DFT results

| crystal | space group | system | functional | remark | result |
|---|---|---|---|---|---|
| Nb2Si | No. 140 | - | r²SCAN | - | resistivity at 300 K (a) 57 μΩ cm; resistivity at 300 K (c) 30 μΩ cm |
| Ag6TeO6 | R-3 | at 300 K | r²SCAN | - | frequency below which heat is carried (50%) 79 cm-1; frequency below which heat is carried (90%) 295 cm-1 |
| BaAlBO3F2 | No. 190 | at T = 600 K | r²SCAN | - | median free path (heat carriers) 6.2 nm; median speed (heat carriers) 2.6 km/s; median lifetime (heat carriers) 2.4 ps |
| Ir4Ge5 | No. 116 | - | r²SCAN | has imaginary modes; may be too low, without LO-TO splitting | highest phonon frequency 319 cm-1 |
| Pd3Na2O4 | No. 71 | at T = 600 K | r²SCAN | - | lattice thermal conductivity 8.8 W/(m K); isotopically pure lattice thermal conductivity 8.9 W/(m K); lattice thermal conductivity in 100 nm grains 6.8 W/(m K); lattice thermal diffusivity 2.7 mm²/s; isochoric heat capacity 3.21 MJ/(m³ K); heat capacity weighted anharmonic linewidth percent of frequency 2.4 |
| Al4CdSb4S | No. 160 | at T = 300 K | r²SCAN+rVV10 | - | frequency below which heat is carried (50%) 52 cm-1; frequency below which heat is carried (90%) 92 cm-1 |
| BiNdSr2O6 | No. 14 | at T = 300 K | r²SCAN | - | frequency below which heat is carried in 100 nm grains (50%) 59 cm-1; frequency below which heat is carried in 100 nm grains (90%) 221 cm-1 |
| TmTlTe2 | No. 166 | - | r²SCAN and r²SCAN+rVV10 | - | static dielectric constant 20.3 |